Simulation summary

AM05 predicts that La4S4TeSe (C2/m, No. 12) has a formation energy per atom of -2.02 eV/atom.
vdW-DF2 predicts that SrCaF4 (I41/amd) has a formation energy per atom of -4.29 eV/atom.